Formula	Space group	Case	Method	Result
Rb$_2$KNbO$_4$	I$\bar{4}$2m	-	HSE06	average volume per atom 24 A^3/atom
Ba$_3$SiO	Pm$\bar{3}$m	on the lattice of Sr3SiO	r2SCAN	density of states N(E) averaged over approximately E$_F$ ± 0.2 eV 0.140 states/eV per atom
Mg$_7$Sn	Fm$\bar{3}$m	+1% biaxial strain in the (001) plane	HSEsol	calculated band gap 0.0 eV
Ru$_6$CoNi$_3$	P4mm	-3.6% biaxial strain in the (001) plane, other dimensions held	PBEsol	density of states N(E) averaged over approximately E$_F$ ± 0.2 eV 1.239 states/eV per atom; electron spin polarization in an energy window around E$_F$ -2.92 %; ΔE vs. the undeformed cell 75.19 meV/atom; mean in-plane stress (negative in compression) -29.87 GPa